PET-OMat-S+D3(BJ) (machine-learned potential) gives Rb₂PbSnCl₆ in P4/mmm, tetragonal a lowest optical phonon frequency at Γ (imaginary shown as negative) of -34.23 cm⁻¹. MACE-MPA-0 (machine-learned potential) gives ordered PtGe₀.₂₅Si₀.₇₅ in R3m, rhombohedral a lowest optical phonon frequency at Γ (imaginary shown as negative) of -66.57 cm⁻¹. PET-OMat-S (machine-learned potential) predicts that MnWB₂ in Amm2, orthorhombic has a lowest optical phonon frequency at Γ (imaginary shown as negative) of 202.0 cm⁻¹. GFN1-xTB (tight binding) gives PtS₂ in P-3m1, trigonal a lowest optical phonon frequency at Γ (imaginary shown as negative) of -233.9 cm⁻¹. PBE+D3(BJ) gives w-BN in P6₃mc, hexagonal a lowest optical phonon frequency at Γ (imaginary shown as negative) of 473.3 cm⁻¹ and an ε∞ (isotropic average) of 4.608. In the lab, BN (phase not stated) shows an electronic permittivity of 4.5. r²SCAN+D3(BJ) predicts that 2H-WSSe in P63mc (+2% biaxial strain in the (0001) plane, other dimensions held) has a lowest optical phonon frequency at Γ (imaginary shown as negative) of 22.30 cm⁻¹. MACE-MPA-0 (machine-learned potential) gives MgCd₂PAs in P3m1, trigonal (+2.4% strain applied along the [11-20] axis) a lowest optical phonon frequency at Γ (imaginary shown as negative) of 53.82 cm⁻¹. rigid-ion Morse (force field) gives cubic CaZrO₃ in Pm-3m, cubic (4.5 GPa) a lowest optical phonon frequency at Γ (imaginary shown as negative) of -85.02 cm⁻¹.